Calculated properties

* β-Ge3N4 (P6_3/m), Ni-for-Ge substitution, substitution level 1/18: SOGGA (remark: doubtful: it includes the strain energy of another functional's geometry) substitution energy 4.2 eV
* Ni4AgAl5 intermetallic (P4/mmm): PBEsol DOS within ~0.4 eV of EF 0.359 states/eV per atom
* stannite Cu2CdSnSe4 (I-42m), Cr substituting for Sn, 1 in 4: r2SCAN+rVV10 total spin magnetic moment of the cell 2 μ_B, highest spin moment of any atom 2.763 μ_B
* KCuSe (potassium copper selenide) (P6_3/mmc), (11-20) facet, 8.2-Å-thick slab: HSE12s CBM depth below vacuum 2.1 eV